Computed values

| crystal | system | functional | remark | initial-state chemical shift of the O 1s binding energy from its mean in the defect-free film [eV] | initial-state contribution to the O 1s binding energy shift, referenced to the same atom with no defect present [eV] |
|---|---|---|---|---|---|
| amorphous form of InGaZnO4 | O atom (bonded to 2 In, 1 Ga and 1 Zn; 3.39 Å from the defect) (the lower in shift of 2 such) at an O vacancy (charge 0; the missing O was bonded to 1 In, 1 Ga and 2 Zn; nearest metals In at 1.7 Å, Zn at 1.9 Å, Zn at 2.1 Å, Ga at 2.6 Å and In at 3.3 Å) | DFT-r2SCAN | not checked against measurements; a learned potential made the glass; with the core hole its sign may differ | -0.30 | -0.12 |